DFT results

In5GaP4Sb2 (Cm), -1.6% biaxial strain in the (001) plane / r²SCAN (remark: doubtful: the gap is so narrow that the bands may be crossed or inverted) / calculated bandgap energy: 0.1 eV
BaSr3Cd4Bi4S2 (Amm2, No. 38) / vdW-DF-cx / calculated bandgap energy: 0.0 eV
IrAgCu2Al4 (P3m1, No. 156), +1.6% uniaxial strain along [0001] / HSE / calculated bandgap energy: 0.0 eV
Mn3PO7 (R3m, No. 160) / HSE (remark: doubtful) / calculated bandgap energy: 0.5 eV
Hf3Co2Ni2Si5 (Pmm2, No. 25), at 4 GPa / r²SCAN / calculated bandgap energy: 0.0 eV
Hf2MnPt9 (P4/mmm, No. 123), spins alternating (001) planes / HSE / calculated bandgap energy: 0.0 eV
HfZrSnS3Se3 (Cm, No. 8), on the lattice of HfZrTiS3Se3 / HSE06+D3(BJ) / calculated bandgap energy: 0.9 eV
Nb2S9 (C2/c) / HSE06+D3 / calculated bandgap energy: 2.2 eV
C15H10O2 (P-1, No. 2), at 1 GPa / evGW0@r2SCAN / calculated bandgap energy: 3.6 eV
Ca4Mn3Zn (Pmm2, No. 25), at 1.5 GPa / DFT-LDA / calculated bandgap energy: 0.0 eV
Ta2P (I4/mcm) / HSE / calculated bandgap energy: 0.0 eV
CdHgBeTe3 (I4mm, No. 107), at 1 GPa / BEEF-vdW / calculated bandgap energy: 0.0 eV
Ca3Ga3Si2SbO14 (P321, No. 150), +3% biaxial strain in the (0001) plane / mBJ / calculated bandgap energy: 5.4 eV
InAl2PSb2 (Cm, No. 8) / HSE / calculated bandgap energy: 1.2 eV
Ti6CoS2 (P-62m) / HSE / calculated bandgap energy: 0.0 eV
ordered InAs0.25Sb0.75 (R3m, No. 160), on the lattice of In4PSb3 / GGA-PBEsol / calculated bandgap energy: 0.0 eV